## RbMgBi (space group P4/nmm)
HISS results
calculated band gap Eg: 1.14 eV

## NiAu₂Zn (space group P4mm)
HSE06 results
calculated band gap Eg: 0.00 eV

## Ca₂Cu₂Ga, (100)-oriented film, about 8 Å thick, with Ba for the outermost Ca
HISS results
calculated band gap Eg: 0.00 eV

## Ca₂MgRh₃, (101̄0)-oriented film, about 10 Å thick (on the ordered crystal's own axes), with Sr for the outermost Ca
HSE06 results
calculated band gap Eg: 0.00 eV